Computed values

1. CdCoHo4 (F-43m): r2SCAN field gradient Vzz (Co) 6.07 ×10²¹ V/m², field gradient's asymmetry (Co) 0.00, quadrupole coupling size (Co) 61.7 MHz, highest NQR line (Co) 13.2 MHz, field gradient Vzz (Cd) 0.42 ×10²¹ V/m², field gradient's asymmetry (Cd) 0.00